Calculated properties

According to r²SCAN+rVV10 shifted to the HSE06 gap, CdSb₂S₃Br₂ (C2/m) has a principal index of refraction at λ = 589 nm with vibration direction 9° from c of 2.65, a refractive index at 589 nm nearly parallel to a* of 3.37 and an index of refraction along b at a wavelength of 589 nm of 3.41.
According to r²SCAN shifted to the HSE06 gap, Na2CuMgF6 (P21/c) has an index of refraction along b at a wavelength of 589 nm of 1.39, an index of refraction at 589 nm along a principal axis tilted 18° from a of 1.39 and a principal index of refraction at λ = 589 nm with vibration direction 18° from c of 1.41.
According to r²SCAN+U shifted to the HSE06 gap, MnTi₄(PO₄)₆ (R-3) has a n(E ⊥ c) at 589 nm of 1.88 and a refractive index nc at 589 nm of 1.87.
According to r²SCAN shifted to the HSE06 gap with spin–orbit coupling, HgInAlTe₄ (I-4) has a n(E ⊥ c) at 589 nm of 3.70 and a refractive index nc at 589 nm of 3.54.
According to r²SCAN+rVV10 shifted to the HSE06 gap, C₁₄H₁₇NO₂ (P2₁) has an index of refraction along b at a wavelength of 589 nm of 1.61, a RI (589 nm, ⊥ bc plane) of 1.77 and a refractive index nc at 589 nm of 1.82.
At the r²SCAN+U shifted to the HSE06 gap level, BaMn2V2O8 (R-3) shows a n(E ⊥ c) at 589 nm of 2.20 and a refractive index nc at 589 nm of 2.19.
At the r²SCAN shifted to the HSE06 gap level, Ce₃UN₆ (R-3) shows a n(E ⊥ c) at 589 nm of 3.55 and a refractive index nc at 589 nm of 3.36.
According to r²SCAN+rVV10 shifted to the HSE06 gap, K₂ZnSnTe₄ (I-42m) has a n(E ⊥ c) at 589 nm of 3.14 and a refractive index nc at 589 nm of 3.65.
At the r²SCAN shifted to the HSE06 gap level, LiNbO₃ (Amm2) shows an index of refraction along a at a wavelength of 589 nm of 2.12, an index of refraction along b at a wavelength of 589 nm of 2.15 and a refractive index nc at 589 nm of 2.11. When LiNbO3 (R3c) is measured, the refractive index is 2.2 (at 1500 nm, in the basal plane) and the refractive index is 2.15 (at 1500 nm, along c).
At the r²SCAN+U shifted to the HSE06 gap level, Sr₆NiRu₂O₁₂ (C2/m) shows an index of refraction at 589 nm for light polarized perpendicular to the ab-plane of 2.39, an index of refraction along a at a wavelength of 589 nm of 2.69 and an index of refraction along b at a wavelength of 589 nm of 2.71.
According to r²SCAN shifted to the HSE06 gap, Li₆FeN₄ (P4₂/nmc) has a n(E ⊥ c) at 589 nm of 2.99 and a refractive index nc at 589 nm of 2.52.
At the r²SCAN shifted to the HSE06 gap level, SmP₃O₉ (C222₁) shows an index of refraction along a at a wavelength of 589 nm of 1.64, an index of refraction along b at a wavelength of 589 nm of 1.64 and a refractive index nc at 589 nm of 1.61.